First-principles data

Q: What does PBEsol give for Ge3Si4C3 in R3m, no. 160?
A: The volume is 14.2 Å3/atom.